Calculated properties

Q: What does r2SCAN+rVV10 give for Ba9La2S12 (C2/m)?
A: The formation energy is -2.4 eV/atom.

Task: estimate the r2SCAN meta-GGA result for Li4CdGe2TeSe6 (Cc).
Answer: formation energy -0.9 eV/atom

Task: estimate the r2SCAN+rVV10 result for TlBiTe2 (R-3m) (treated as non-magnetic).
Answer: formation energy -0.3 eV/atom

Task: estimate the r2SCAN+rVV10 result for Rb2Ga2Se3 (C2/m).
Answer: formation energy -1.1 eV/atom

Task: estimate the r2SCAN meta-GGA result for PrCuGe3 (Cmmm).
Answer: formation energy -0.5 eV/atom

Task: estimate the r2SCAN meta-GGA result for BeAl2SnN4 (Pc).
Answer: formation energy -1.0 eV/atom

Task: estimate the r2SCAN meta-GGA result for LuHfTaN4 (Cmc21).
Answer: formation energy -1.7 eV/atom

Q: What does r2SCAN meta-GGA give for Y3Sc2Ga3O12 (Ia-3d)?
A: The formation energy is -3.3 eV/atom.

Task: estimate the r2SCAN meta-GGA result for Hf4Zr12C15 (Im-3m).
Answer: formation energy -1.0 eV/atom

Task: estimate the r2SCAN+rVV10 result for Cu2NiHfTe8 (P-3m1).
Answer: formation energy -0.3 eV/atom

Q: What does r2SCAN meta-GGA give for WFePt2 (P4/mmm)?
A: The formation energy is -0.1 eV/atom.

Q: What does r2SCAN+rVV10 give for CsHfTa16Bi2 (P4mm)?
A: The formation energy is 0.0 eV/atom.

Q: What does r2SCANh give for ordered Hg0.3125Cd0.6875P2 (P1)?
A: The formation energy is -0.1 eV/atom.

Q: What does r2SCAN meta-GGA give for Ti15VSi8 (P-3m1)?
A: The formation energy is -0.6 eV/atom.

Q: What does r2SCAN meta-GGA give for CaLaTaO4F2 (C2/c)?
A: The formation energy is -3.7 eV/atom.

Task: estimate the r2SCAN meta-GGA result for Ga3TcN4 (Pmn21).
Answer: formation energy -0.1 eV/atom